* gas-phase dissociative electron attachment e⁻ + Ru(dmbd)(CO)2 → Ru(CO)2⁻ + dmbd, dmbd: 2,3-dimethylbutadiene: ωB97M-V//ωB97X-D3(BJ) (remark: not checked against measurements) 0 K thermochemical threshold energy 1.58 eV
* dissociative (e,2e) reaction of gas-phase InCl₃(CO) leading to neutral InCl₂(CO) and the Cl⁺ ion: ωB97M-V//ωB97X-D3(BJ) (remark: not checked against measurements) 0 K thermochemical threshold energy 16.83 eV
* the gas-phase dissociative ionization e⁻ + Sn(tBu)(NMe2) → Sn(tBu) + NMe2⁺ + 2 e⁻: PBE0-D3(BJ)//ωB97X-D3(BJ) (remark: not checked against measurements; a ground state's spin is unsure; the ion is taken intact, though it has a lower isomer) 0 K thermochemical threshold energy 11.22 eV
* gas-phase electron-impact dissociative ionization e + CH₂FCF₃ → CF₃CHF⁺ + H + 2e, parent molecule: 1,1,1,2-tetrafluoroethane: CCSD(T)//ωB97X-D3(BJ) 0 K thermochemical threshold energy 13.96 eV
* the gas-phase dissociative ionization e⁻ + MgCl(OH) → Mg(OH)⁺ + Cl + 2 e⁻: B2GP-PLYP-D3(BJ)//ωB97X-D3(BJ) (remark: not checked against measurements) 0 K thermochemical threshold energy 12.18 eV
* gas-phase dissociative electron attachment e⁻ + MoMeF → MoF + CH3⁻: B2GP-PLYP-D3(BJ)//ωB97X-D3(BJ) (remark: not checked against measurements) 0 K thermochemical threshold energy 2.49 eV
* the gas-phase dissociative ionization e⁻ + SbO(OH)2 → SbO(OH)⁺ + OH + 2 e⁻: PBE0-D3(BJ)//ωB97X-D3(BJ) (remark: not checked against measurements) 0 K thermochemical threshold energy 11.56 eV
* Cl⁻ + RhHCl⁺ (rearranged) ion-pair channel of gas-phase RhHCl₂ under electron impact: r2SCAN-D4//ωB97X-D3(BJ) (remark: not checked against measurements; a ground state's spin is unsure) 0 K thermochemical threshold energy 8.13 eV
* dissociative (e,2e) reaction of gas-phase HNiPr₂ leading to neutral NiPr₂ and the H⁺ ion, parent molecule: diisopropylamine: PBE0-D3(BJ)//ωB97X-D3(BJ) 0 K thermochemical threshold energy 17.45 eV
* the gas-phase ion-pair formation e⁻ + WCl3Br → WCl3⁺ + Br⁻ + e⁻: ωB97M-V//ωB97X-D3(BJ) (remark: not checked against measurements; a ground state's spin is unsure) 0 K thermochemical threshold energy 8.18 eV
* dissociative (e,2e) ionization of gas-phase InH₂(PH₃) to PH₃⁺ and neutral InH₂: PBE0-D3(BJ)//ωB97X-D3(BJ) (remark: not checked against measurements) 0 K thermochemical threshold energy 10.11 eV
* dissociative (e,2e) ionization of gas-phase OAc to CH₃⁺ and neutral CO₂, parent molecule: the neutral radical of the acetato ligand: ωB97M-V//ωB97X-D3(BJ) (remark: not checked against measurements) 0 K thermochemical threshold energy 9.12 eV
* gas-phase dissociative electron attachment e⁻ + GeCl(OEt) → Ge(OEt) + Cl⁻: ωB97M-V//ωB97X-D3(BJ) (remark: not checked against measurements) 0 K thermochemical threshold energy 0.74 eV
* gas-phase dissociative ionization e⁻ + VMe4 → VMe3⁺ (rearranged) + CH3 + 2 e⁻: B2GP-PLYP-D3(BJ)//ωB97X-D3(BJ) (remark: not checked against measurements) 0 K thermochemical threshold energy 8.83 eV
* the gas-phase ion-pair formation e⁻ + GeHMeCl2 → GeHCl2⁻ + CH3⁺ + e⁻: PBE0-D3(BJ)//ωB97X-D3(BJ) (remark: not checked against measurements) 0 K thermochemical threshold energy 10.35 eV
* the gas-phase dissociative ionization e⁻ + TaClBr4 → TaBr4⁺ + Cl + 2 e⁻: PBE0-D3(BJ)//ωB97X-D3(BJ) (remark: not checked against measurements) 0 K thermochemical threshold energy 10.42 eV
* the gas-phase dissociative electron attachment e⁻ + ReO2(NH2) → ReO(NH2)⁻ + O: ωB97M-V//ωB97X-D3(BJ) (remark: not checked against measurements; a ground state's spin is unsure) 0 K thermochemical threshold energy 5.65 eV
* gas-phase dissociative ionization e⁻ + FeCpH(CO) → FeCpH + CO⁺ + 2 e⁻: r2SCAN-D4//ωB97X-D3(BJ) (remark: not checked against measurements) 0 K thermochemical threshold energy 15.43 eV
* the gas-phase dissociative ionization e⁻ + CH2(SiMe3)2 → (CH3)3SiCHSi(CH3)3 + H⁺ + 2 e⁻, parent molecule: bis(trimethylsilyl)methane: B2GP-PLYP-D3(BJ)//ωB97X-D3(BJ) (remark: not checked against measurements) 0 K thermochemical threshold energy 17.68 eV
* gas-phase dissociative electron attachment e⁻ + GaMe2Et → GaMeEt⁻ + CH3: r2SCAN-D4//ωB97X-D3(BJ) (remark: not checked against measurements) 0 K thermochemical threshold energy 2.04 eV
* gas-phase ion-pair formation e⁻ + BMe(NMe2) → B(NMe2)⁺ + CH3⁻ + e⁻: ωB97M-V//ωB97X-D3(BJ) (remark: not checked against measurements) 0 K thermochemical threshold energy 11.19 eV
* dissociative electron attachment to gas-phase CuHF yielding H⁻ and CuF: r2SCAN-D4//ωB97X-D3(BJ) (remark: not checked against measurements) 0 K thermochemical threshold energy 1.45 eV
* gas-phase ion-pair dissociation e⁻ + RuH₂F → RuHF⁺ + H⁻ + e⁻: PBE0-D3(BJ)//ωB97X-D3(BJ) (remark: not checked against measurements; a species has a lower, rearranged form) 0 K thermochemical threshold energy 10.59 eV
* gas-phase dissociative ionization e⁻ + Sn(SiMe3)Cl3 → Sn(SiMe3)Cl2 + Cl⁺ + 2 e⁻: PBE0-D3(BJ)//ωB97X-D3(BJ) (remark: not checked against measurements) 0 K thermochemical threshold energy 16.64 eV